First-principles data

When an uncharged 180° domain wall in an SnS-type monolayer of SnS (at +4% strain along the armchair axis with the other axis held, started on a row with an upper metal, two walls per 10 cells) is calculated with PBEsol (remark: not checked against measurements; the wall may be at a saddle, and functionals differ widely), the wall energy (negative if stripes are preferred) is 23.74 meV/Å, the wall width (from the steepest gradient between rows) is 9.2 Å and the peak polar displacement between the walls as a share of the uniform layer's is 0.97.
We ran PBEsol on an uncharged 180° domain wall in an SnS-type monolayer of SnSe (at +4% strain along the armchair axis with the other axis held, started between two rows, two walls per 10 cells) (remark: not checked against measurements; the walls overlap; the wall may be at a saddle, and functionals differ widely) and found that its wall energy (negative if stripes are preferred) is 15.36 meV/Å and its peak polar displacement between the walls as a share of the uniform layer's is 0.84.